Calculations on Ga0.8125In0.1875As/indium phosphide grown on InP(110) with HSE06 + spin-orbit coupling yield a conduction band offset of the second layer with respect to the first layer of 0.328 eV, a valence band offset of the first layer with respect to the second layer of 0.526 eV, a calculated band gap E_g of the first layer of 0.530 eV and a calculated band gap E_g of the second layer of 1.38 eV.